Mg2ZnO3 (P-3m1), Cu substituting for Zn, 1 in 4 by PET-OMat-S (machine-learned potential) → energy of substitution 2.18 eV
Hf2S2SeTe (P3m1), Y substituting for Hf (6-fold site), 1 in 8 by r2SCAN+D3(BJ) → energy of substitution -0.35 eV
B2 GaNi, substitutional Si on the Ga site, sublattice concentration 1/16 by SevenNet-0 (machine-learned potential) → energy of substitution -0.24 eV
B1 PbTe, substitutional Sb on the Te site, sublattice concentration 1/16 by DFT (PBEsol) (remark: doubtful) → energy of substitution 1.17 eV
cubic Al3Ta (Pm-3m), substitutional Fe on the Al site, sublattice concentration 1/24 by MACE-MPA-0 (machine-learned potential) → energy of substitution -1.01 eV
rhombohedral O3SrTi (R3m), substitutional Fe on the Ti site, sublattice concentration 1/7 by r2SCAN+rVV10 (remark: doubtful) → energy of substitution 6.53 eV
6R-CaSi2 (R-3m), Ga substituting for Si (site 1 of 2), 1 in 16 by PET-OMat-S (machine-learned potential) → energy of substitution -0.14 eV
monoclinic ordered PbSn2S1.5Se1.5 (Pm), substitutional P on the Se site (site 1 of 3), sublattice concentration 1/6 by r2SCAN+rVV10 (remark: doubtful) → energy of substitution 1.17 eV
Mg2Zn2S3Se (P3m1), Cl substituting for Se, under +1.6% of biaxial strain in the (0001) plane (on the ordered crystal's own axes), 1 in 4 by DFT (PBEsol) → energy of substitution 1.19 eV
rhombohedral BGaP2 (R3m), substitutional Zn on the Ga site, biaxially strained by +1% in the (0001) plane ({111} in cubic notation), substituted fraction 1/7 by DFT (PBE) → energy of substitution 0.55 eV
tetragonal C (I4_1/amd), substitutional N dopant, (001)-oriented, in-plane biaxial strain of -1%, 1 of 32 sites doped by SCAN (remark: doubtful: it includes the strain energy of another functional's geometry) → energy of substitution 4.68 eV
FeSb3 skutterudite, substitutional Ni on the Fe site, sublattice concentration 1/8 by DFT (PBEsol) → energy of substitution -0.87 eV
monoclinic ordered Ge2.5Si0.5N4 (Pm), substitutional In on the Ge site (site 1 of 5), sublattice concentration 1/10 by r2SCAN+D3(BJ)-ATM → energy of substitution 3.01 eV
Ga5Al2PAs6 (Cm), Te substituting for As (site 5 of 6), 1 in 18 by PET-OMat-S (machine-learned potential) → energy of substitution 0.45 eV
2H-Se2W, substitutional Sb on the W site, sublattice concentration 1/8 by PBE+D3(BJ) → energy of substitution 4.44 eV
triclinic Al5InP6 (P1), substitutional Sn on the Al site (site 1 of 5), sublattice concentration 1/10 by MACE-MPA-0+D3(BJ) (machine-learned potential) → energy of substitution 1.24 eV